1. ordered In0.6Al0.4As0.2Sb0.8 (R3m), at 2 GPa: DFT (LDA) (remark: without LO-TO splitting) highest Γ-point phonon frequency 365 cm^-1
2. Ba2IrAuN (P4/mmm): DFT-HSE06 DOS within ~0.2 eV of EF 0.336 states/eV per atom, G_Hill 34.93 GPa, Young's modulus (Voigt–Reuss–Hill average) 89.67 GPa, C11 100.8 GPa, C12 27.49 GPa, C13 26.49 GPa
3. Sn3Si2Ge (Cm): DFT (LDA) ω_max(Γ) of the simulation cell 387.9 cm^-1
4. ordered ZnIn1.5Ga0.5O4 (R-3m): DFT-r2SCAN formation enthalpy -1.79 eV/atom